Q: What does r2SCAN ΔSCF on r2SCAN+rVV10 geometries give for a surface Ta atom (bonded to 5 N, and to O of the adsorbate; 0.3 Å below the adsorbate-free surface's top heavy atom) beside reacted MoOCl4 (split into Cl4Mo (on N and Ta) and O (on Ta)) on bare cubic TaN(100), distorted (coverage 0.65 per nm²) (remark: its lab check passed, but had no case like this; the thin slab distorts; the surface is metastable, as it has a lower form; the slab is probably too thin, so it may be 0.4 eV off; other products may be lower)?
A: The core-level Ta 4f7/2 binding-energy shift (relative to the substrate's own line) is 0.85 eV, the initial-state part of the Ta 4f7/2 shift (relative to the substrate's own line) is 0.52 eV and the final-state (screening) part of the Ta 4f7/2 shift (relative to the substrate's own line) is 0.33 eV.